{"formula": "the reaction NH* + O* → OH* + N* on Si-terminated CoSi2(111)", "xc": "rev-vdW-DF2", "remark": "this method missed its lab check", "barrier height from the separately adsorbed reactants [eV]": 0.59}
{"formula": "HfO2 (amorphous, surface OH: 6.7 nm⁻²)", "case": "band of the O-H stretch of hydrogen-bonded OH bonded to Hf (one mode per cell), A_cell = 1.2 nm²", "xc": "DFT-PBEsol", "remark": "one small patch, and a learned potential made the glass", "⟨d⟩ of the stretching bonds [angstrom]": 0.984}